DFT results

1. hexagonal Ru (space group P6₃/mmc), cleavage fracture on a (0001) plane decorated with Au_Ru substitutional defects, Au coverage 3.95 atoms nm⁻² or 1 per 4 primitive 1×1 cells, no net cell charge, cleavage through a 2.13 Å interlayer gap: RPBE on rescaled r2SCAN geometries (remark: not checked against measurements) rigid ΔW_sep per Au atom (doped minus pure crystal) -1.53 eV, critical stress σ_c for rigid cleavage, estimated at the r²SCAN peak-stress opening 29.7 GPa, relative change in maximum cleavage stress with respect to the pristine crystal, estimated at the separation where the r²SCAN traction peaks -14.9 %
2. α-cristobalite SiO2(101) with 4.9 single silanols per nm², band of the O-H stretch of OH bonded to C and Hf (one mode per cell) at the reacting site after the step O-HfCl3* + glycol → O-HfCl2(OCH2CH2OH)* + HCl (earlier: HfCl4 binds at O-H and loses Cl as HCl), 1.6 nm² cell: r2SCAN+rVV10 (remark: the product may have lower forms) average length of the bonds undergoing the stretching vibration 0.964 angstrom, Cartesian spring constant between the bonded atoms along the internuclear axis 48.6 eV/Å²
3. HfZrO4 (space group Pc), Si on Hf's site next to Ta on Hf's site, polar orthorhombic phase, Hf and Zr in alternate (001) planes, charge 0, spin 1/2, about C1 symmetry, nucleus: Zr with 7 O at 2.06 to 2.26 Å, 3.35 Å from the atom with the most spin: PBEsol on HSE06 geometries (remark: hardly checked against measurements for such a metal; this charge is never the stable one; the isotropic part is numerically unsure by about 3 MHz; the isotropic part lacks core polarization) isotropic hyperfine parameter a for zirconium-91 -2.50 MHz
4. hydroxylated α-Al₂O₃(0001) surface with 15.3 bridging OH groups per nm², Zr atom (in C7H11NZr; bonded to N and 5 C, and to 3 O of the surface) of the adsorbed product of the step O-H* + O-Zr(C5H5)(NMe2)2* → (O)2Zr(C5H5)(NMe2)* + HNMe2 (earlier: ZrCp(NMe2)3 binds at O-H and loses NMe2 as HNMe2), coverage 0.73 × 10¹⁴ cm⁻²: HSE06 ΔSCF on r2SCAN+rVV10 geometries (remark: not checked against measurements; the product may have lower forms; less sure for a transition metal in a compound) ΔBE Zr 3d5/2 vs. isolated ZrCp(NMe2)3 molecule (Zr bonded to 3 N and 5 C) 0.09 eV